First-principles data

compound, case, method, remark, result
"threefold-coordinated Si atom with one dangling bond and three O neighbours, near the interface between SiO2 and Si0.5Ge0.5(001) strained to the Si lattice", "3.6 Å into the amorphous SiO2 from interface 2, total charge 0, reaction: Si-H + H′2 → Si-H′ + HH′", r2SCAN+rVV10, one path at one site in one model; an end point may not be fully relaxed; the same calculation in HSE06 missed its lab check, initial state (IS) energy with the noninteracting neutral passivated defect and H2 gas molecule as the reference 0.18 eV; energy of the transition state with respect to a lone neutral passivated site and a free H2 molecule 2.53 eV
a Si dangling bond (backed by three O) near the interface of SiO2 on Si0.75Ge0.25(110) strained to Si, "4.3 Å into the amorphous SiO2 from interface 2, total charge 0, reaction: Si-H + H′2 → Si-H′ + HH′", RPBE, one path at one site in one model; the same calculation in HSE06 missed its lab check, initial state (IS) energy with the noninteracting neutral passivated defect and H2 gas molecule as the reference 0.40 eV; energy of the transition state with respect to a lone neutral passivated site and a free H2 molecule 2.87 eV; energy of the final state with respect to the neutral passivated site alone and a free H2 molecule 0.54 eV